First-principles data

According to a learned potential, melt-quenched amorphous SiAlYOx (Si:Al:Y = 54.5:40.5:5) has a density of 2.571 g/cm³, a number density of 72.72 atoms/nm³ and a mean coordination of the cations of 4.21. At the r2SCAN+rVV10 level, amorphous Ge40Ga26Se34 (remark: a learned potential made the glass) shows a density of 4.990 g/cm³, a Young's modulus of 58.5 GPa, a mean coordination of 3.56, a mean bond length of 2.471 Å and a formation energy of -0.207 eV/atom. At the r2SCAN meta-GGA level, melt-quenched amorphous W–Si–B (51 at.% W, 10 at.% Si and 39 at.% B) (remark: a learned potential made the glass) shows a density of 13.98 g/cm³, a mean coordination of 10.7, a mean bond length of 2.541 Å and a formation energy of 0.0579 eV/atom. At the r2SCAN+rVV10 level, amorphous Si82Al18 oxynitride with 66% N (remark: a learned potential made the glass) shows a density of 2.925 g/cm³, a Young's modulus of 197 GPa, a mean coordination of the cations of 4.04, a mean bond length of 1.736 Å and a formation energy of -1.67 eV/atom. According to r2SCAN+rVV10, amorphous As27Si8S48Se17 (remark: a learned potential made the glass) has a density of 3.048 g/cm³, a Young's modulus of 11.9 GPa, a mean coordination of 2.42, a mean bond length of 2.268 Å and a formation energy of -0.180 eV/atom. According to r2SCAN meta-GGA, a-Mo–Si–B (63 at.% Mo, 10 at.% Si and 27 at.% B) (remark: a learned potential made the glass) has a density of 8.479 g/cm³, a mean coordination of 11.6, a mean bond length of 2.645 Å and a formation energy of -0.0713 eV/atom. According to r2SCAN meta-GGA, amorphous Co40Fe34B20Ta6 (remark: a learned potential made the glass) has a density of 8.785 g/cm³, a mean coordination of 12.3, a mean bond length of 2.466 Å and a formation energy of -0.00941 eV/atom. According to r2SCAN+rVV10, amorphous Zn50Ge28W17Al5 oxide (remark: a learned potential made the glass) has a density of 5.312 g/cm³, a Young's modulus of 68.8 GPa, a mean coordination of the cations of 4.47, a mean bond length of 1.891 Å and a formation energy of -1.88 eV/atom. According to a learned potential, melt-quenched amorphous Si-Al-Sr-O-N (cation ratio Si:Al:Sr = 49.5:40.5:10, N/(N+O) = 0.3) has a density of 2.979 g/cm³, a number density of 78.86 atoms/nm³ and a mean coordination of the cations of 4.417. According to r2SCAN+rVV10, melt-quenched amorphous LaBaOx (La:Ba = 70:30) (remark: a learned potential made the glass) has a density of 5.885 g/cm³, a Young's modulus of 60.0 GPa, a mean coordination of the cations of 5.87, a mean bond length of 2.511 Å and a formation energy of -3.42 eV/atom. According to r2SCAN meta-GGA, a-W–Mo–B (45 at.% W, 28 at.% Mo and 27 at.% B) (remark: a learned potential made the glass) has a density of 13.88 g/cm³, a mean coordination of 12.0, a mean bond length of 2.689 Å and a formation energy of 0.0953 eV/atom. According to r2SCAN+rVV10, melt-quenched amorphous Si-Al-Sr-O-N (cation ratio Si:Al:Sr = 79:13:8, N/(N+O) = 0.6) (remark: a learned potential made the glass) has a density of 3.038 g/cm³, a Young's modulus of 164 GPa, a mean coordination of the cations of 4.24, a mean bond length of 1.846 Å and a formation energy of -1.83 eV/atom. According to r2SCAN+rVV10, melt-quenched amorphous TaBiGeOx (Ta:Bi:Ge = 50:45:5) (remark: a learned potential made the glass) has a density of 7.970 g/cm³, a Young's modulus of 62.8 GPa, a mean coordination of the cations of 5.58, a mean bond length of 2.125 Å and a formation energy of -2.35 eV/atom. According to r2SCAN+rVV10, amorphous Ga30Ge26Zn24W20 oxide (remark: a learned potential made the glass) has a density of 5.143 g/cm³, a Young's modulus of 61.1 GPa, a mean coordination of the cations of 4.55, a mean bond length of 1.870 Å and a formation energy of -1.91 eV/atom. According to r2SCAN+rVV10, melt-quenched amorphous SiAlOx (Si:Al = 57:43) (remark: a learned potential made the glass) has a density of 2.494 g/cm³, a Young's modulus of 84.6 GPa, a mean coordination of the cations of 4.11, a mean bond length of 1.693 Å and a formation energy of -3.02 eV/atom. At the r2SCAN meta-GGA level, a-Fe–Y–B (59 at.% Fe, 13 at.% Y and 28 at.% B) (remark: a learned potential made the glass) shows a density of 6.361 g/cm³, a mean coordination of 11.4, a mean bond length of 2.552 Å and a formation energy of -0.0257 eV/atom. At the r2SCAN meta-GGA level, melt-quenched amorphous NiMoB (atomic ratio Ni:Mo:B = 50:10:40) (remark: a learned potential made the glass) shows a density of 7.855 g/cm³, a mean coordination of 11.3, a mean bond length of 2.325 Å and a formation energy of -0.154 eV/atom. At the r2SCAN+rVV10 level, amorphous Zr37La36Hf27 oxynitride with 30% N (remark: a learned potential made the glass) shows a density of 6.810 g/cm³, a Young's modulus of 108 GPa, a mean coordination of the cations of 6.06, a mean bond length of 2.286 Å and a formation energy of -3.06 eV/atom. According to r2SCAN+rVV10, melt-quenched amorphous Al-Si-O-N (cation ratio Al:Si = 50:50, N/(N+O) = 0.1) (remark: a learned potential made the glass) has a density of 2.752 g/cm³, a Young's modulus of 118 GPa, a mean coordination of the cations of 4.22, a mean bond length of 1.735 Å and a formation energy of -2.84 eV/atom. At the r2SCAN meta-GGA level, melt-quenched amorphous Mo–B–N (55 at.% Mo, 40 at.% B and 5 at.% N) (remark: a learned potential made the glass) shows a density of 8.348 g/cm³, a mean coordination of 10.9, a mean bond length of 2.524 Å and a formation energy of -0.119 eV/atom. According to r2SCAN+rVV10, melt-quenched amorphous BSiOx (B:Si = 68:32) (remark: a learned potential made the glass) has a density of 1.976 g/cm³, a Young's modulus of 25.0 GPa, a mean coordination of the cations of 3.31, a mean bond length of 1.463 Å and a formation energy of -2.67 eV/atom. According to r2SCAN+rVV10, melt-quenched amorphous Si-Al-O-N (cation ratio Si:Al = 75:25, N/(N+O) = 0.2) (remark: a learned potential made the glass) has a density of 2.468 g/cm³, a Young's modulus of 98.8 GPa, a mean coordination of the cations of 4.05, a mean bond length of 1.697 Å and a formation energy of -2.55 eV/atom. At the r2SCAN+rVV10 level, melt-quenched amorphous Ge–S (18 at.% Ge and 82 at.% S) (remark: a learned potential made the glass) shows a density of 2.361 g/cm³, a Young's modulus of 10.9 GPa, a mean coordination of 2.36, a mean bond length of 2.171 Å and a formation energy of -0.111 eV/atom. According to r2SCAN+rVV10, melt-quenched amorphous ZrBiTiOx (Zr:Bi:Ti = 50:30:20) (remark: a learned potential made the glass) has a density of 6.169 g/cm³, a Young's modulus of 92.1 GPa, a mean coordination of the cations of 5.87, a mean bond length of 2.134 Å and a formation energy of -2.96 eV/atom. At the r2SCAN meta-GGA level, amorphous Fe72B20Co8 (remark: a learned potential made the glass) shows a density of 7.458 g/cm³, a mean coordination of 12.4, a mean bond length of 2.466 Å and a formation energy of 0.00789 eV/atom. At the r2SCAN+rVV10 level, melt-quenched amorphous SiBaAlZrOx (Si:Ba:Al:Zr = 58:26:8:8) (remark: a learned potential made the glass) shows a density of 3.557 g/cm³, a Young's modulus of 58.0 GPa, a mean coordination of the cations of 4.98, a mean bond length of 2.115 Å and a formation energy of -3.17 eV/atom. At the r2SCAN+rVV10 level, amorphous Sb25Ge13Te42Se20 (remark: a learned potential made the glass) shows a density of 5.418 g/cm³, a Young's modulus of 18.9 GPa, a mean coordination of 2.66, a mean bond length of 2.727 Å and a formation energy of -0.0463 eV/atom. At the r2SCAN+rVV10 level, melt-quenched amorphous Ge–Sb–Te–S (49 at.% Ge, 7 at.% Sb, 31 at.% Te and 13 at.% S) (remark: a learned potential made the glass) shows a density of 5.148 g/cm³, a Young's modulus of 34.8 GPa, a mean coordination of 3.10, a mean bond length of 2.597 Å and a formation energy of 0.0172 eV/atom. At the r2SCAN+rVV10 level, melt-quenched amorphous SiLaBZrOx (Si:La:B:Zr = 59:21:15:5) (remark: a learned potential made the glass) shows a density of 3.333 g/cm³, a Young's modulus of 59.9 GPa, a mean coordination of the cations of 4.54, a mean bond length of 1.913 Å and a formation energy of -3.11 eV/atom. According to r2SCAN meta-GGA, amorphous Ni79W11P10 (remark: a learned potential made the glass) has a density of 10.30 g/cm³, a mean coordination of 12.0, a mean bond length of 2.498 Å and a formation energy of -0.0587 eV/atom. According to a learned potential, melt-quenched amorphous MgAlTaOx (Mg:Al:Ta = 57:35:8) has a density of 3.646 g/cm³, a number density of 86.12 atoms/nm³ and a mean coordination of the cations of 4.789. According to r2SCAN meta-GGA, a-Fe–Nb–B–P (66 at.% Fe, 8 at.% Nb, 10 at.% B and 16 at.% P) (remark: a learned potential made the glass) has a density of 7.127 g/cm³, a mean coordination of 11.9, a mean bond length of 2.545 Å and a formation energy of -0.117 eV/atom.